Computed values

| formula | symmetry | theory | density of states N(E) averaged over approximately E_F ± 0.2 eV [states/eV per atom] | spin polarization near the Fermi level [%] | largest local spin magnetic moment μ_spin [Bohr magnetons] |
|---|---|---|---|---|---|
| Mn₃FeNi₄ | No. 123 | DFT (PBEsol) | 0.788 | -48.38 | 3.405 |